{"compound": "Hf2Ni9Sn", "space_group": "P4/mmm, #123", "system": "neutral nickel vacancy (site 1 of 4), 48-atom cell", "method": "BEEF-vdW", "density of states within about 0.4 eV of the Fermi level [states/eV per atom]": 0.346}
{"compound": "SrNiGe2", "space_group": "Cmmm, #65", "system": "(100) surface, 8.3 Å film", "method": "DFT (r2SCAN)", "calculated band gap [eV]": 0.0}